DFT results

Q: What does transition-state theory on optB88-vdW//r²SCAN+rVV10 give for bis(ethylbenzene)molybdenum adsorbed on a full inhibitor layer of acetylacetone (enol) (bound by Hacac + OH* → C5H7O2* + H2O; 3.6 per nm²), less one molecule per cell, on amorphous Al2O3 surface with an OH density of 7.2 nm⁻² (1.11 nm² surface unit cell) (remark: not checked against measurements; crowded by its periodic images; one patch of a glass that a learned potential made; the slab has a lower form; with estimated vibrations)?
A: The Ea(molecular desorption, 250 °C) in the Arrhenius rate law is 0.88 eV, the 150 °C rate constant for desorption as the intact molecule, as log10(k/s⁻¹) is 7.9, the 250 °C rate constant for desorption as the intact molecule, as log10(k/s⁻¹) is 9.9 and the 350 °C rate constant for desorption as the intact molecule, as log10(k/s⁻¹) is 11.3.